First-principles data

formula & space group & system & method & remark & result \\
\hline
TaNbPt$_{2}$Au$_{8}$ & C2/m & - & GGA-PBEsol & - & formation energy per atom -0.10 eV atom⁻¹ \\
TaAgNiCu & I-4m2 & - & PBEsol+DMFT & - & largest long-lived d-shell local moment in the paramagnetic state 0.139 μB; maximum short-time (τ = 0) d-shell moment 1.033 μB; quasiparticle mass renormalization 1.147 \\
LiInSe$_{2}$ & P-4m2 & - & r²SCAN50 & - & cell volume per atom 25.3 A^3/atom \\
In$_{3}$Al$_{2}$Sb$_{2}$As$_{3}$ & R3m & uniaxial strain ε = +2% along [1-100] & HSE06 hybrid DFT & - & cell volume per atom 29.0 A^3/atom \\
PrAuSn & P6$_{3}$mc & - & GGA-PBEsol & - & formation energy per atom -0.80 eV atom⁻¹ \\
ScGa$_{2}$AlN$_{4}$ & P-42m & (100)-plane biaxial strain: -2.4% & mTASK & - & calculated smallest direct gap 4.076 eV \\
GeClBr & Pmn2$_{1}$ & - & DFT-LDA & without LO-TO splitting & top zone-centre optical mode 227 cm⁻¹ \\
Mg3Cd5S5Te3 & P3m1 & - & r2SCAN meta-GGA & - & calculated VBM–CBM gap 0.53 eV \\
In$_{2}$BiSbS$_{6}$ & Pmn2$_{1}$ & (100)-plane biaxial strain: +0.75% & MACE-MPA-0 (machine-learned potential) & - & E$_{strain}$ 0.354 meV per atom; mean in-plane normal stress in the tension-positive convention 0.285 GPa \\
CaIrN & P42/mmc & - & HISS & doubtful: it relaxed to a cell whose proportions differ from the given one's by over 8% & min. optical phonon freq. at Γ (imag. as negative) 66.28 cm⁻¹ \\
CdPbSb$_{2}$ & I-42d & - & MACE-MPA-0 (machine-learned potential) & - & bulk modulus B$_{0}$ 41 GPa \\
HfWRuC & P-6m2 & - & r2SCAN meta-GGA & - & volumetric mass density 14.32 g/cm³; nearest-neighbor distance averaged over all atoms 2.315 Å; a-axis lattice constant 3.053 Å; c lattice constant 13.66 Å; avg. NN distance at the Hf site (3 neighbors) 2.248 Å \\